First-principles data

Task: estimate the r2SCAN+rVV10 result for Cl8HgPb3Tl2 (R3m).
Answer: formation energy per atom -1.1 eV atom⁻¹

Task: estimate the DFT-r2SCAN result for CuO6PtSr2 (P2_1/c).
Answer: formation energy per atom -1.6 eV atom⁻¹

Task: estimate the r2SCAN+rVV10 result for BaBi4O6Cl2 (I4/mmm).
Answer: formation energy per atom -1.6 eV atom⁻¹

Task: estimate the DFT-r2SCAN result for Ga4In5Sn2 (C2/m).
Answer: formation energy per atom 0.1 eV atom⁻¹

Task: estimate the DFT-r2SCAN result for Au4Mg4Sc3 (Immm).
Answer: formation energy per atom -0.6 eV atom⁻¹

Q: What does DFT-r2SCAN give for Hf4Zn3In (Pmmm)?
A: The formation energy per atom is -0.2 eV atom⁻¹.

Q: What does r2SCAN+U give for CuFeCm2O6 (P2_1/c)?
A: The formation energy per atom is -2.4 eV atom⁻¹.

Q: What does DFT-r2SCAN give for VCrNiPt (Pmmm)?
A: The formation energy per atom is -0.3 eV atom⁻¹.

Task: estimate the DFT-r2SCAN result for CdK4O3 (Cc).
Answer: formation energy per atom -1.2 eV atom⁻¹

Q: What does DFT-r2SCAN give for Ag2BiSbSe4 (Imma)?
A: The formation energy per atom is -0.3 eV atom⁻¹.

Task: estimate the DFT-r2SCAN result for Y3ZrAs4 (Cmmm).
Answer: formation energy per atom -1.7 eV atom⁻¹

Task: estimate the DFT-r2SCAN result for Na4HoNp3N8 (C2/m).
Answer: formation energy per atom -1.1 eV atom⁻¹

Q: What does r2SCAN+U give for CoIrLi4O6 (C2)?
A: The formation energy per atom is -1.7 eV atom⁻¹.

Q: What does DFT-r2SCAN give for O7ReTb3 (Amm2)?
A: The formation energy per atom is -3.2 eV atom⁻¹.

Task: estimate the r2SCAN+U result for AsCrGaO6 (P4_2nm).
Answer: formation energy per atom -1.8 eV atom⁻¹

Q: What does DFT-r2SCAN give for CuLaO3 (P4/mbm)?
A: The formation energy per atom is -2.3 eV atom⁻¹.

Task: estimate the r2SCAN+rVV10 result for (H3O)SbF6 (I213).
Answer: formation energy per atom -2.0 eV atom⁻¹

Q: What does DFT-r2SCAN give for LaSc2Y9 (P4/mmm)?
A: The formation energy per atom is 0.1 eV atom⁻¹.

Task: estimate the DFT-r2SCAN result for orthorhombic ruthenium sesquisilicide.
Answer: formation energy per atom -0.6 eV atom⁻¹

Q: What does DFT-r2SCAN give for AmO3Pu (Pnma)?
A: The formation energy per atom is -3.3 eV atom⁻¹.

Task: estimate the DFT-r2SCAN result for Cu2NiSc3 (Cmmm).
Answer: formation energy per atom -0.3 eV atom⁻¹

Task: estimate the r2SCAN+rVV10 result for ZnF6 (P-1).
Answer: formation energy per atom -1.1 eV atom⁻¹

Task: estimate the DFT-r2SCAN result for TiNiAuAl (F-43m).
Answer: formation energy per atom -0.5 eV atom⁻¹

Task: estimate the r2SCAN+rVV10 result for K3La2SmS6 (C2/m).
Answer: formation energy per atom -2.2 eV atom⁻¹

Task: estimate the DFT-r2SCAN result for CaLa2O6Sn (R-3).
Answer: formation energy per atom -3.1 eV atom⁻¹

Q: What does DFT-r2SCAN give for Ga2SeY2 (R-3m)?
A: The formation energy per atom is -1.3 eV atom⁻¹.

Task: estimate the DFT-r2SCAN result for Cu9HoMg2 (P6_3/mmc).
Answer: formation energy per atom -0.2 eV atom⁻¹

Q: What does DFT-r2SCAN give for InLaPt2Si (P4/nmm)?
A: The formation energy per atom is -1.1 eV atom⁻¹.

Q: What does DFT-r2SCAN give for Pb2LaSbO6 (R-3)?
A: The formation energy per atom is -2.0 eV atom⁻¹.

Q: What does r2SCAN+U give for Cs2USCl5 (I4mm)?
A: The formation energy per atom is -2.0 eV atom⁻¹.

Task: estimate the r2SCAN+U+rVV10 result for BrI5Rb2V (Fmm2).
Answer: formation energy per atom -1.0 eV atom⁻¹

Q: What does DFT-r2SCAN give for ZrIr3B4 (P63/m)?
A: The formation energy per atom is -0.6 eV atom⁻¹.